Simulation summary

| Formula | Space group | Method | MLIP-relaxed volume [Å³/atom] | MLFF-predicted E_form after MLFF relaxation [eV atom⁻¹] | Machine-learned force field energy above the hull of competing phases at MLFF-optimised geometries [meV atom⁻¹] |
|---|---|---|---|---|---|
| Ga2 Li1 Tc1 | I4/mmm | the learned potential PET-MAD, at its own relaxed structure and not DFT's | 13.59 | -0.186 | 121 |
| Ge2 Tc2 Th1 | I4/mmm | the learned potential PET-MAD, at its own relaxed structure and not DFT's | 18.69 | -0.465 | 75 |
| Ca4Ga2N3H | P4mm | the learned potential PET-MAD, at its own relaxed structure and not DFT's | 15.62 | -0.816 | 66 |